Crystal; Space group; Case; observed; Method; Remark; Result
Cd2Hg2S5Zn; Imm2, #44; -; -; DFT (PBEsol); -; incompressibility 64 GPa
cubic double perovskite Ba2NbO6Y; -; (110) face, thickness t = 5.9 Å; -; WC; doubtful: it includes the strain energy of another functional's geometry; surface energy per unit area 1.3 J/m2
CdHgS2Se2Zn2; Pm, #6; -; -; DFT-LDA; -; ΔH_f -0.6 eV per atom
Cd2S3Zn; C2, #5; -; -; DFT (PBEsol); -; "crystallographic density D_x 4.712 g/cm^3; average nearest-neighbor distance 2.404 Å; lattice constant a 12.59 Å; b-axis lattice constant 5.669 Å; c-axis length 8.020 Å; conventional unit cell angle β 107.9 °"
SeTeW; P-6m2, #187; Se_Te^0, 24-atom host supercell; -; rev-vdW-DF2; -; "mean radial shift ⟨Δr⟩ of the defect's first neighbours (negative if inward) -0.038 Å; max. displacement of host atoms 0.040 Å"
N2O2WZr; C2/m, #12; -; -; BLYP; -; computed E_gap 1.1 eV
CrP2Se8V; P1, #1; Cr_P^0, 36-atom host supercell; -; r²SCAN+rVV10; -; "mean radial shift ⟨Δr⟩ of the defect's first neighbours (negative if inward) 0.074 Å; max. displacement of host atoms 0.172 Å"
epsilon-In2S3; -; Hg_In, 1 out of 12; -; DFT-LDA; -; ΔE_sub 2.3 eV
Ge2Sb2Se5; -; Va_Se^0 (next to 3 Ge and 3 Sb) in a sheet, supercell size: 36 atoms, reference: pure elements; -; DFT (PBEsol); -; E_f 2.0 eV
wurtzite ClCu; P6_3mc, #186; (10-10) face, thickness t = 6.6 Å; bulk ClCu (F-43m): band gap = 3.4 eV (direct); BLYP; -; computed E_gap 1.2 eV
HfTiSi2; Pmc21; -; -; PW91; doubtful: it includes the strain energy of another functional's geometry; ΔH_f -0.7 eV per atom
Al2NiRu; P4/mmm, #123; (110) face, thickness t = 4.2 Å; -; r2SCAN meta-GGA; -; surface energy per unit area 2.3 J/m2
HfSSnTe3; Pm, #6; -; -; DFT-LDA; -; computed E_gap 0.0 eV
HSn3; -; freestanding sheet, fluorine replacing the outermost hydrogen; -; DFT (PBEsol); -; work function 7.0 eV
CNTi2; P4/mmm, #123; (110) face, thickness t = 8.5 Å; -; DFT (PBE); -; near-Fermi-level density of states (DOS, window half-width ≈ 0.2 eV) 0.252 states/eV per atom
MoSSe; P63mc; sheet, 4 layers; -; r2SCAN meta-GGA; doubtful; work function 6.0 eV